Simulation summary

Nb4AlC2As in P-6m2, No. 187 / SevenNet-0 (machine-learned potential) (remark: without LO-TO splitting) / top zone-centre optical mode 531 cm-1
SrCa4Au2 in P21/m, No. 11 / MACE-MPA-0 (machine-learned potential) (remark: without LO-TO splitting) / top zone-centre optical mode 210 cm-1
BaTiV2O8 in P-3m1 / SevenNet-0 (machine-learned potential) (remark: without LO-TO splitting) / top zone-centre optical mode 941 cm-1
KPdH in Cmcm / PBEsol (remark: without LO-TO splitting) / top zone-centre optical mode 1481 cm-1
TaW4Mo in P-3m1, No. 164 / PET-OMAD-S (machine-learned potential) (remark: without LO-TO splitting) / top zone-centre optical mode 235 cm-1
Hg3SSe2 in Cc, No. 9 / PET-OMat-S (machine-learned potential) (remark: without LO-TO splitting) / top zone-centre optical mode 233 cm-1
Zr6Ga2Al in P-62m / PBEsol (remark: without LO-TO splitting) / top zone-centre optical mode 364 cm-1
Bi3PS3 in P21/m, No. 11 / PET-OMat-S (machine-learned potential) (remark: without LO-TO splitting) / top zone-centre optical mode 303 cm-1